Crystal; Case; Theory; Remark; Result
H_i near the interface of Al0.25Ga0.75N grown pseudomorphically on GaN(0001); 0.1 Å into the Al0.25Ga0.75N from interface 2, the N face, (000-1), of GaN against Al0.25Ga0.75N, bonded to 1 Ga + 1 N at charge +1, bonded to 1 Al + 2 Ga at charge -1; TASK; "one site in one model; one charge is only metastable; its depth differs with its charge; the same calculation in HSE06 missed its lab check"; ε(+1/0) − E_VBM, GaN 3.29 eV
N vacancy near the Si3N4/polar-GaN interfaces; 5.3 Å inside the a-Si3N4 layer, measured from interface 2 with the N-face (000-1) of GaN, site bonded to 3 Si atoms; HISS; "one site in one model; the glass itself may hold the carrier; the same calculation in HSE06 missed its lab check"; ε(0/-1) − E_VBM, GaN 3.08 eV